Q: What does r2SCAN+rVV10 give for polar orthorhombic (Pca21) HfO2 with Ce on 9.38% of the cation sites (zero pressure, single Hf29Ce3O64 SQS realization, lowest switching path found with all atoms free to move independently, 32 f.u.) (remark: not checked against measurements)?
A: The activation barrier for ferroelectric switching is 57.2 meV per formula unit.

Q: What does HSE06 on r2SCAN+rVV10 geometries give for wurtzite GaN co-doped with Zn (16.7% of cation sites) and Hf (16.7% of cation sites) (0 GPa, one Ga32Zn8Hf8N48 quasirandom supercell, spatially uniform +P to −P switching through P6_3/mmc) (remark: not checked against measurements)?
A: The activation barrier for ferroelectric switching is 283.2 meV per formula unit.

Q: What does r2SCAN+rVV10 give for charge-compensated Gd/Si co-doped polar orthorhombic ZrO2 (Pca2_1) with Gd on 6.25% and Si on 3.12% of cation sites and vacancies on 1.56% of O sites (zero external stress, single Zr29Gd2SiO63 SQS cell, concerted ferroelectric switching by O migration across the cation layers via Pbcm) (remark: not checked against measurements)?
A: The activation barrier for ferroelectric switching is 122.1 meV per formula unit, the energy offset of the reversed-polarization state from the starting state, without dopant migration is 11.8 meV per formula unit and the Ps along c (ΔP/2) is 71.8 μC/cm².

Task: estimate the r2SCAN+rVV10 result for La-doped wurtzite AlN with La on 16.7% of cation sites (0 GPa, one Al40La8N48 quasirandom supercell, spatially uniform +P to −P switching through P6_3/mmc) (remark: not checked against measurements).
Answer: activation barrier for ferroelectric switching 332.1 meV per formula unit, energy offset of the reversed-polarization state from the starting state, without dopant migration 11.2 meV per formula unit and Ps along c (ΔP/2) 122.3 μC/cm²